With TASK on r2SCAN+rVV10 geometries, we obtain for a shorted capacitor of polar (Pca21) HfO2 (001) between W-ended WN(0001) electrodes (8 cation planes thick, NiAs-type WN strained to fit the film, abrupt single-domain model, polarization counted from cubic fluorite) (remark: the same calculation in HSE06 missed its lab check; the electrode is strained by up to 6.7%) an electron barrier (interface that the polarization points away from) of 2.09 eV, an electron barrier (interface that the polarization points toward) of 2.55 eV, a hole barrier (interface that the polarization points away from) of 3.76 eV and a hole barrier (interface that the polarization points toward) of 3.29 eV.

Calculations on a shorted capacitor of polar (Pca21) ZrO2 (111) between W(111) electrodes (6 cation planes thick, bcc W strained to fit the film, abrupt single-domain model, polarization counted from cubic fluorite) with PBEsol with a finer k-mesh on r2SCAN+rVV10 geometries (remark: the same calculation in HSE06 missed its lab check; the electrode is strained by up to 7.2%) yield an electron barrier (interface that the polarization points away from) of 0.67 eV, an electron barrier (interface that the polarization points toward) of 0.82 eV, a hole barrier (interface that the polarization points away from) of 3.20 eV and a hole barrier (interface that the polarization points toward) of 3.04 eV.

Calculations on ferroelectric orthorhombic (Pca2_1) Hf0.5Zr0.5O2(001) sandwiched between RuAl(110) electrodes under short-circuit conditions (film thickness 8 cation planes, chemically ordered alloy, CsCl-structured RuAl strained in-plane to match the film, atomically sharp interfaces, single-domain state, P measured from cubic fluorite) with PBEsol on r2SCAN+rVV10 geometries (remark: the same calculation in HSE06 missed its lab check) yield an electron barrier (interface that the polarization points away from) of 1.45 eV, an electron barrier (interface that the polarization points toward) of 1.33 eV, a hole barrier (interface that the polarization points away from) of 2.60 eV and a hole barrier (interface that the polarization points toward) of 2.72 eV.

With spin-polarized r2SCAN+rVV10 on geometries relaxed without spin, we obtain for tetragonal (P4mm) PbTiO3(001) sandwiched between RuO2-terminated SrRuO3(001) electrodes under short-circuit conditions (thickness 9 cation planes, terminated by PbO, SrRuO3 in the cubic perovskite structure strained to match the ferroelectric, abrupt junctions, single-domain state) (remark: the same calculation in HSE06 missed its lab check; the film is so thin that its interfaces distort its middle) an electron barrier (interface that the polarization points away from) of 0.94 eV, an electron barrier (interface that the polarization points toward) of 0.39 eV, a hole barrier (interface that the polarization points away from) of 0.94 eV and a hole barrier (interface that the polarization points toward) of 1.49 eV.

With PBEsol on r2SCAN+rVV10 geometries, we obtain for a short-circuited Ru(0001)/Hf0.5Zr0.5O2(111)/Ru(0001) capacitor with a polar Pca2_1 film (film thickness 6 cation planes, ordered cation arrangement, misfit strain taken up by hcp Ru, sharp interfaces, no domain walls, P measured from cubic fluorite, F-rich upper interface (+1/2 per outermost cation), P toward the upper interface) (remark: the same calculation in HSE06 missed its lab check) an electron barrier (interface that the polarization points away from) of 1.61 eV, an electron barrier (interface that the polarization points toward) of 1.84 eV, a hole barrier (interface that the polarization points away from) of 2.46 eV and a hole barrier (interface that the polarization points toward) of 2.23 eV.

Calculations on a shorted capacitor of polar (Pca21) Hf0.5Zr0.5O2 (001) between Si-ended CoSi2(001) electrodes (12 cation planes thick, ordered alloy, fluorite-type CoSi2 strained to fit the film, abrupt single-domain model, polarization counted from cubic fluorite) with TASK on r2SCAN+rVV10 geometries (remark: the same calculation in HSE06 missed its lab check; the electrode is strained by up to 5.1%) yield an electron barrier (interface that the polarization points away from) of 1.88 eV, an electron barrier (interface that the polarization points toward) of 1.89 eV, a hole barrier (interface that the polarization points away from) of 3.44 eV and a hole barrier (interface that the polarization points toward) of 3.43 eV.

Calculations on a short-circuited W(110)/Hf0.5Zr0.5O2(001)/W(110) capacitor with a polar Pca2_1 film (monodomain layer 8 cation planes thick, ordered cation sublattice, -2% strain along both in-plane axes, abrupt junctions, bcc W strained to be commensurate with the layer, P taken as the difference from cubic fluorite) with PBEsol with a finer k-mesh on r2SCAN+rVV10 geometries (remark: the same calculation in HSE06 missed its lab check) yield an electron barrier (interface that the polarization points away from) of 1.41 eV, an electron barrier (interface that the polarization points toward) of 1.59 eV, a hole barrier (interface that the polarization points away from) of 2.62 eV and a hole barrier (interface that the polarization points toward) of 2.45 eV.

With r2SCAN+rVV10, we obtain for a wurtzite-phase Al0.67Sc0.33N(0001) layer between two aluminum (111) contacts held at the same potential (8 cation planes thick, ordered alloy with zigzag chains of the rarer cation, fcc Al strained to fit the film, abrupt single-domain model, with 1/3 N removed for each outermost cation at its top interface, polarized toward the top interface) (remark: the same calculation in HSE06 missed its lab check; an electrode reconstructed) an electron barrier (interface that the polarization points away from) of 0.87 eV, an electron barrier (interface that the polarization points toward) of 0.53 eV, a hole barrier (interface that the polarization points away from) of 2.36 eV and a hole barrier (interface that the polarization points toward) of 2.69 eV.

With PBEsol with a finer k-mesh on r2SCAN+rVV10 geometries, we obtain for a short-circuited NiAl(001)/AlN(0001)/NiAl(001) capacitor with a wurtzite film and Al-terminated electrodes (8 cation layers thick, CsCl-type NiAl strained to match the film, abrupt interfaces, single domain) (remark: the same calculation in HSE06 missed its lab check; the electrode is strained by up to 6.0%) an electron barrier (interface that the polarization points away from) of 1.51 eV, an electron barrier (interface that the polarization points toward) of 2.36 eV, a hole barrier (interface that the polarization points away from) of 2.74 eV and a hole barrier (interface that the polarization points toward) of 1.89 eV.

Calculations on a short-circuited capacitor of tetragonal P4mm BaTiO3(001) with Rh-terminated RhAl(001) electrodes (TiO2-terminated film of 17 cation planes, RhAl electrodes (CsCl structure) coherently strained to the film, sharp interfaces, monodomain) with TASK on r2SCAN+rVV10 geometries (remark: the same calculation in HSE06 missed its lab check; the electrode is strained by up to 5.7%; carriers spilled into the film in r2SCAN+rVV10, so barriers and fields reflect a pinned band edge, not the interface) yield an electron barrier (interface that the polarization points away from) of 0.33 eV, an electron barrier (interface that the polarization points toward) of -0.27 eV, a hole barrier (interface that the polarization points away from) of 2.28 eV and a hole barrier (interface that the polarization points toward) of 2.88 eV.

Calculations on a wurtzite-phase Al0.86Sc0.14N(0001) layer between two molybdenum (111) contacts held at the same potential (film thickness: 8 cation planes, alloy order: zigzag minority-cation chains, electrodes: bcc Mo strained to the film, interfaces: abrupt, single domain) with r2SCAN+rVV10 (remark: the same calculation in HSE06 missed its lab check; the electrode is strained by up to 5.8%) yield an electron barrier (interface that the polarization points away from) of 1.71 eV, an electron barrier (interface that the polarization points toward) of 1.46 eV, a hole barrier (interface that the polarization points away from) of 2.18 eV and a hole barrier (interface that the polarization points toward) of 2.43 eV.

Calculations on tetragonal (P4mm) BaTiO3(001) sandwiched between SrO-terminated SrRuO3(001) electrodes under short-circuit conditions (17 cation planes thick, ending in TiO2, cubic perovskite SrRuO3 strained to fit the film, abrupt single-domain model, with Zr in place of all the outermost cations at its top interface, polarized toward the top interface) with r2SCAN+rVV10 (remark: the same calculation in HSE06 missed its lab check) yield an electron barrier (interface that the polarization points away from) of 1.21 eV, an electron barrier (interface that the polarization points toward) of 0.68 eV, a hole barrier (interface that the polarization points away from) of 1.00 eV and a hole barrier (interface that the polarization points toward) of 1.53 eV.

Calculations on the short-circuited Ni/o-Hf0.5Zr0.5O2/Ni heterostructure (polar Pca2_1 phase, all layers (001)-oriented) (8 cation planes in the ordered alloy film, lattice mismatch taken up by straining the fcc nickel, sharp-interface monodomain model, polarization relative to the cubic fluorite parent) with HSE06 band edges on the r2SCAN+rVV10 line-up (remark: this method missed its lab check) yield an electron barrier (interface that the polarization points away from) of 2.47 eV, an electron barrier (interface that the polarization points toward) of 2.64 eV, a hole barrier (interface that the polarization points away from) of 3.29 eV and a hole barrier (interface that the polarization points toward) of 3.13 eV.

With spin-polarized r2SCAN+rVV10 on geometries relaxed without spin, we obtain for a wurtzite-phase Al0.67Sc0.33N(0001) layer between two platinum (111) contacts held at the same potential (16 cation layers, ordered zigzag chains of the minority cation, mismatch taken up by straining the fcc Pt, abrupt interfaces, no domain walls) (remark: the same calculation in HSE06 missed its lab check) an electron barrier (interface that the polarization points away from) of 1.86 eV, an electron barrier (interface that the polarization points toward) of 2.19 eV, a hole barrier (interface that the polarization points away from) of 1.45 eV and a hole barrier (interface that the polarization points toward) of 1.13 eV.

With TASK on r2SCAN+rVV10 geometries, we obtain for a wurtzite-phase AlN(0001) layer between two tungsten (110) contacts held at the same potential (film: 6 cation layers, single domain, electrodes: BCC W strained to film, interfaces: abrupt) (remark: the same calculation in HSE06 missed its lab check; the film is so thin that its interfaces distort its middle) an electron barrier (interface that the polarization points away from) of 2.84 eV, an electron barrier (interface that the polarization points toward) of 3.75 eV, a hole barrier (interface that the polarization points away from) of 3.20 eV and a hole barrier (interface that the polarization points toward) of 2.29 eV.

Calculations on an MFM capacitor at V = 0 (film: Pca21 Hf0.5Zr0.5O2 (001), both electrodes: TiN (111) with Ti termination) (8 cation planes thick, ordered alloy, at +2% biaxial strain, rock-salt TiN strained to fit the film, abrupt single-domain model, polarization counted from cubic fluorite) with RPBE on r2SCAN+rVV10 geometries (remark: the same calculation in HSE06 missed its lab check; a band edge is near the Fermi level in r2SCAN+rVV10, so carriers may spill into the film) yield an electron barrier (interface that the polarization points away from) of 0.66 eV, an electron barrier (interface that the polarization points toward) of 0.23 eV, a hole barrier (interface that the polarization points away from) of 3.49 eV and a hole barrier (interface that the polarization points toward) of 3.92 eV.

With RPBE on r2SCAN+rVV10 geometries, we obtain for a shorted capacitor of polar (Pca21) Hf0.5Zr0.5O2 (001) between Mo(110) electrodes (8 cation planes thick, ordered alloy, bcc Mo strained to fit the film, abrupt single-domain model, polarization counted from cubic fluorite, with 1/2 O added for each outermost cation at its top interface, polarized toward the top interface) (remark: the same calculation in HSE06 missed its lab check) an electron barrier (interface that the polarization points away from) of 1.41 eV, an electron barrier (interface that the polarization points toward) of 1.33 eV, a hole barrier (interface that the polarization points away from) of 2.75 eV and a hole barrier (interface that the polarization points toward) of 2.83 eV.

With self-consistent HSE06 on r2SCAN+rVV10 geometries, we obtain for a shorted capacitor of wurtzite Al0.67Sc0.33N (0001) between Hf(0001) electrodes (8 cation planes thick, ordered alloy with zigzag chains of the rarer cation, hcp Hf strained to fit the film, single domain) (remark: the same calculation in HSE06 missed its lab check; an interface reacted; a band edge is near the Fermi level in r2SCAN+rVV10, so carriers may spill into the film; a hybrid is unreliable in the metal) an electron barrier (interface that the polarization points away from) of 0.28 eV, an electron barrier (interface that the polarization points toward) of 1.18 eV, a hole barrier (interface that the polarization points away from) of 3.83 eV and a hole barrier (interface that the polarization points toward) of 2.93 eV.

With PBEsol with a finer k-mesh on r2SCAN+rVV10 geometries, we obtain for tetragonal (P4mm) KNbO3(001) sandwiched between MoO2-terminated SrMoO3(001) electrodes under short-circuit conditions (thickness 17 cation planes, terminated by KO, SrMoO3 in the cubic perovskite structure strained to match the ferroelectric, abrupt junctions, single-domain state) (remark: the same calculation in HSE06 missed its lab check; sensitive to the k-mesh; carriers spilled into the film in r2SCAN+rVV10, so barriers and fields reflect a pinned band edge, not the interface) an electron barrier (interface that the polarization points away from) of 0.05 eV, an electron barrier (interface that the polarization points toward) of -0.32 eV, a hole barrier (interface that the polarization points away from) of 1.49 eV and a hole barrier (interface that the polarization points toward) of 1.87 eV.

With PBEsol with a finer k-mesh on r2SCAN+rVV10 geometries, we obtain for a polar orthorhombic ZrO2(111) thin film (space group Pca2_1) with vanadium-terminated VN(111) top and bottom electrodes shorted together (6 cation layers, rock-salt VN strained to match the film, abrupt interfaces, single domain, polarization referenced to cubic fluorite) (remark: the same calculation in HSE06 missed its lab check; the electrode is strained by up to 6.5%; an electrode reconstructed; the film became distorted at an interface) an electron barrier (interface that the polarization points away from) of 0.59 eV, an electron barrier (interface that the polarization points toward) of 0.85 eV, a hole barrier (interface that the polarization points away from) of 3.22 eV and a hole barrier (interface that the polarization points toward) of 2.95 eV.

Calculations on a short-circuited Mo(110)/HfO2(001)/Mo(110) capacitor with a polar Pca2_1 film (8 cation monolayers, bcc molybdenum epitaxially strained to the film, atomically sharp interfaces, single domain, P measured from cubic fluorite) with PBEsol on r2SCAN+rVV10 geometries (remark: the same calculation in HSE06 missed its lab check) yield an electron barrier (interface that the polarization points away from) of 1.74 eV, an electron barrier (interface that the polarization points toward) of 1.95 eV, a hole barrier (interface that the polarization points away from) of 2.66 eV and a hole barrier (interface that the polarization points toward) of 2.45 eV.

With LDA on r2SCAN+rVV10 geometries, we obtain for wurtzite AlN(0001) sandwiched between short-circuited Mo-terminated MoN(0001) electrodes (8 cation layers thick, NiAs-type MoN strained to match the film, abrupt interfaces, single domain) (remark: the same calculation in HSE06 missed its lab check) an electron barrier (interface that the polarization points away from) of 2.10 eV, an electron barrier (interface that the polarization points toward) of 2.72 eV, a hole barrier (interface that the polarization points away from) of 2.24 eV and a hole barrier (interface that the polarization points toward) of 1.62 eV.

With PBEsol on r2SCAN+rVV10 geometries, we obtain for the short-circuited Rh/o-Hf0.5Zr0.5O2/Rh heterostructure (polar Pca2_1 phase, all layers (001)-oriented) (8 cation planes in the ordered alloy film, lattice mismatch taken up by straining the fcc rhodium, sharp-interface monodomain model, polarization relative to the cubic fluorite parent) (remark: the same calculation in HSE06 missed its lab check; the electrode is strained by up to 6.2%; an electrode reconstructed) an electron barrier (interface that the polarization points away from) of 1.96 eV, an electron barrier (interface that the polarization points toward) of 2.33 eV, a hole barrier (interface that the polarization points away from) of 2.08 eV and a hole barrier (interface that the polarization points toward) of 1.71 eV.

Calculations on a short-circuited V(001)/BaTiO3(001)/V(001) capacitor with a tetragonal P4mm film (ferroelectric thickness 17 cation layers, TiO2 terminal planes, bcc vanadium contacts strained to match the film, ideally abrupt interfaces, one domain) with PBEsol on r2SCAN+rVV10 geometries (remark: the same calculation in HSE06 missed its lab check; the electrode is strained by up to 5.9%; carriers spilled into the film in r2SCAN+rVV10, so barriers and fields reflect a pinned band edge, not the interface) yield an electron barrier (interface that the polarization points away from) of -0.01 eV, an electron barrier (interface that the polarization points toward) of -0.22 eV, a hole barrier (interface that the polarization points away from) of 1.82 eV and a hole barrier (interface that the polarization points toward) of 2.03 eV.

With r2SCAN+rVV10, we obtain for a VN(001)/P4mm-BaTiO3(001)/VN(001) capacitor under short-circuit boundary conditions (17 cation planes thick, ending in BaO, rock-salt VN strained to fit the film, abrupt single-domain model) (remark: the same calculation in HSE06 missed its lab check; carriers spilled into the film in r2SCAN+rVV10, so barriers and fields reflect a pinned band edge, not the interface) an electron barrier (interface that the polarization points away from) of -0.42 eV, an electron barrier (interface that the polarization points toward) of 0.05 eV, a hole barrier (interface that the polarization points away from) of 2.65 eV and a hole barrier (interface that the polarization points toward) of 2.18 eV.

With RPBE on r2SCAN+rVV10 geometries, we obtain for a shorted capacitor of wurtzite Al0.67Sc0.33N (0001) between N-ended ZrN(111) electrodes (8 cation planes thick, ordered alloy with zigzag chains of the rarer cation, rock-salt ZrN strained to fit the film, abrupt single-domain model) (remark: the same calculation in HSE06 missed its lab check; an electrode reconstructed) an electron barrier (interface that the polarization points away from) of 1.86 eV, an electron barrier (interface that the polarization points toward) of 1.14 eV, a hole barrier (interface that the polarization points away from) of 0.93 eV and a hole barrier (interface that the polarization points toward) of 1.64 eV.

Calculations on a shorted capacitor of tetragonal (P4mm) BaTiO3 (001) between Ni-ended NiAl(001) electrodes (17 cation planes thick, ending in BaO, CsCl-type NiAl strained to fit the film, abrupt single-domain model) with spin-polarized r2SCAN+rVV10 on geometries relaxed without spin (remark: the same calculation in HSE06 missed its lab check) yield an electron barrier (interface that the polarization points away from) of 0.71 eV, an electron barrier (interface that the polarization points toward) of 0.45 eV, a hole barrier (interface that the polarization points away from) of 1.51 eV and a hole barrier (interface that the polarization points toward) of 1.77 eV.

Calculations on a wurtzite-phase AlN(0001) layer between two nickel (110) contacts held at the same potential (8 cation planes in the film, lattice mismatch taken up by straining the fcc nickel, sharp-interface monodomain model) with LDA on r2SCAN+rVV10 geometries (remark: the same calculation in HSE06 missed its lab check) yield an electron barrier (interface that the polarization points away from) of 2.97 eV, an electron barrier (interface that the polarization points toward) of 2.43 eV, a hole barrier (interface that the polarization points away from) of 1.33 eV and a hole barrier (interface that the polarization points toward) of 1.87 eV.

Calculations on a shorted capacitor of wurtzite GaN (0001) between Ir(111) electrodes (8 cation planes thick, fcc Ir strained to fit the film, abrupt single-domain model) with LDA on r2SCAN+rVV10 geometries (remark: the same calculation in HSE06 missed its lab check; in GaN, electron barriers came out too high and hole barriers too low) yield an electron barrier (interface that the polarization points away from) of 0.86 eV, an electron barrier (interface that the polarization points toward) of 1.38 eV, a hole barrier (interface that the polarization points away from) of 1.10 eV and a hole barrier (interface that the polarization points toward) of 0.59 eV.

With LDA on r2SCAN+rVV10 geometries, we obtain for wurtzite Al0.67Sc0.33N(0001) sandwiched between short-circuited W-terminated WN(0001) electrodes (8 cation layers thick, ordered alloy with zigzag minority-cation chains, NiAs-type WN strained to match the film, abrupt interfaces, single domain) (remark: the same calculation in HSE06 missed its lab check) an electron barrier (interface that the polarization points away from) of 0.40 eV, an electron barrier (interface that the polarization points toward) of 1.22 eV, a hole barrier (interface that the polarization points away from) of 2.42 eV and a hole barrier (interface that the polarization points toward) of 1.60 eV.

Calculations on a wurtzite AlN(0001) capacitor with shorted CoAl(110) electrodes (8 cation layers thick, CsCl-type CoAl strained to match the film, abrupt interfaces, single domain) with RPBE on r2SCAN+rVV10 geometries (remark: the same calculation in HSE06 missed its lab check) yield an electron barrier (interface that the polarization points away from) of 2.14 eV, an electron barrier (interface that the polarization points toward) of 2.65 eV, a hole barrier (interface that the polarization points away from) of 2.21 eV and a hole barrier (interface that the polarization points toward) of 1.71 eV.

With r2SCAN+rVV10, we obtain for a short-circuited IrAl(001)/Al0.67Sc0.33N(0001)/IrAl(001) capacitor with a wurtzite film and Ir-terminated electrodes (8 cation layers thick, ordered alloy with zigzag minority-cation chains, CsCl-type IrAl strained to match the film, abrupt interfaces, single domain) (remark: the same calculation in HSE06 missed its lab check; the electrode is strained by up to 5.7%) an electron barrier (interface that the polarization points away from) of 1.73 eV, an electron barrier (interface that the polarization points toward) of 1.27 eV, a hole barrier (interface that the polarization points away from) of 1.45 eV and a hole barrier (interface that the polarization points toward) of 1.91 eV.